DFT results

crystal, space group, functional, net moment [μB per atom]
Li2CoMn3O8, R3m, BLYP+U, 0.4